Computed values

BaO₂Sc₂ (space group I4/mmm); r²SCAN+rVV10; shear elastic modulus: 24 GPa; tensile modulus: 60 GPa
CaIn₄Rh (space group Pmma); r2SCAN; shear elastic modulus: 38 GPa; tensile modulus: 97 GPa
La₅N₈Th₃ (space group R3̄m); r2SCAN; shear elastic modulus: 78 GPa; tensile modulus: 199 GPa
spinel MgSc₂Se₄; r²SCAN+rVV10; shear elastic modulus: 23 GPa; tensile modulus: 61 GPa
CdSeTe₄Zn₄ (space group Imm2); r²SCAN+rVV10; shear elastic modulus: 23 GPa; tensile modulus: 60 GPa
As₄Rb₂SiZn₃ (space group C222); r²SCAN+rVV10; shear elastic modulus: 20 GPa; tensile modulus: 51 GPa
ThRu2B2 (space group Fddd); r2SCAN; shear elastic modulus: 60 GPa; tensile modulus: 164 GPa
Mo₃O₁₂Sc₂ (space group Pbcn); r²SCAN+U; shear elastic modulus: 24 GPa; tensile modulus: 58 GPa
YMoN2 (space group P63/mmc); r2SCAN; shear elastic modulus: 64 GPa; tensile modulus: 177 GPa
F₃Ga (space group C2/m); r2SCAN; shear elastic modulus: 14.7 GPa; tensile modulus: 38.2 GPa
Hf3C2O (space group C2/m); r2SCAN; shear elastic modulus: 161 GPa; tensile modulus: 391 GPa
CuZn2InS4 (space group I-4); r2SCAN; shear elastic modulus: 31 GPa; tensile modulus: 83 GPa
HfTaTc₂ (space group Fm3̄m); r2SCAN; shear elastic modulus: 104 GPa; tensile modulus: 271 GPa
Fe₁₅P₆₄Ti (space group C2); r2SCAN; shear elastic modulus: 122 GPa; tensile modulus: 284 GPa
MnTaO4 (space group P-1); r2SCAN; shear elastic modulus: 82 GPa; tensile modulus: 212 GPa
CeInSb₂ (space group C222₁); r²SCAN+rVV10; shear elastic modulus: 33 GPa; tensile modulus: 82 GPa